SnGeO3 [No. 63] by PBEsol+D3(BJ) -> average electron effective mass 0.49 m₀
C2Cl3N [No. 36], at 3 GPa by r²SCAN+D4 -> average electron effective mass 1.21 m₀
CaAgTeF [No. 129], +0.5% uniaxial strain along [001] by DFT (r2SCAN) -> average electron effective mass 0.26 m₀
C8H6Cl2N2 [No. 29] by HSE06+D3 -> average electron effective mass 2.16 m₀
lithium potassium molybdate [No. 82] by DFT (r2SCAN) -> average electron effective mass 3.18 m₀
α-TeO2 [P41212], +3% biaxial strain in the (001) plane by DFT (r2SCAN) -> average electron effective mass 0.92 m₀
SrHfSn2O6 [No. 216] by DFT (LDA) (remark: doubtful) -> average electron effective mass 0.36 m₀
Ge4SSe2Te [No. 6] by rev-vdW-DF2 -> average electron effective mass 0.27 m₀